DFT results

compound	symmetry	theory	remark	net moment [μB per atom]
Rh5SnSi2	I4/mcm	DFT (PBEsol)	-	0.0
MnCo₄In₁₁	P2/m, #10	r2SCAN meta-GGA	the magnetic order is undecided	0.4
Be₂Ge₃O₈	Pmn2₁, #31	r2SCAN meta-GGA	-	0.0
Rb₂KAg₃P₂	R3̄m, #166	r2SCAN+rVV10	-	0.0
SiAs₅	P2/m, #10	r2SCAN+rVV10	-	0.0
Zr4N3H	Pm-3m	r2SCAN meta-GGA	-	0.0
Cu3Au3Nb2Te8	R3m	r2SCAN meta-GGA	-	0.0
zircon-type ZrSiO₄	-	r2SCAN meta-GGA	-	0.0
ordered BaAlSn₀.₂₅Si₀.₇₅	P6̄m2, #187	r2SCAN+rVV10	-	0.0
Ge₂Se₃	R3̄m, #166	r2SCAN+rVV10	-	0.0
LiSrAlSb₂	P2/m, #10	r2SCAN meta-GGA	-	0.0
NaCoGeO₄	P2₁/m, #11	r2SCAN meta-GGA	-	0.0
Ir2Pt6BeSi3	R3m	r2SCAN meta-GGA	-	0.0
NaCr₂RhO₈	C2/m, #12	r2SCAN+U	-	0.0
KTl₃Te₂SeS	P2₁, #4	r2SCAN+rVV10	-	0.0
(SF₃)(BF₄)	P2₁3, #198	optB86b-vdW	-	0.0
Sr₃FeWMoO₉	P4mm, #99	r2SCAN meta-GGA	-	0.0
Ti₂NTe₂	I4/mmm, #139	r2SCAN+D4	the magnetic order is undecided	0.2
Mg₂AlTaN₄	Pc, #7	r2SCAN meta-GGA	-	0.0
ordered Ba₀.₅Ca₀.₅CdSnP₂	R3m, #160	r2SCAN meta-GGA	-	0.0
TaPtAl	F4̄3m, #216	HSE06 hybrid DFT	-	0.0
Mg₂AsN₃	Cmc2₁, #36	HSE06 hybrid DFT	-	0.0
Mg₄P₆ON₁₂	I4̄3m, #217	r2SCAN meta-GGA	-	0.0
MgBe₂S₃	R3m, #160	HSE06 hybrid DFT	-	0.0